crystal & method & remark & dissociation energy at 0 K [eV] \\
\hline
homolytic cleavage of the P–Br bond in gaseous PBr & B2GP-PLYP-D3(BJ)//ωB97X-D3(BJ) & not checked against measurements & 2.70 \\
vapor-phase elimination of atomic Br from ReBr$_3$ to give ReBr$_2$ & B2GP-PLYP-D3(BJ)//ωB97X-D3(BJ) & not checked against measurements & 2.85 \\
vapor-phase elimination of atomic Br from TeBr$_3$ to give TeBr$_2$ & PBE0-D3(BJ)//ωB97X-D3(BJ) & not checked against measurements & 1.30 \\
the gas-phase dissociation GeH2Cl → GeH2 + Cl & ωB97M-V//ωB97X-D3(BJ) & not checked against measurements & 2.98 \\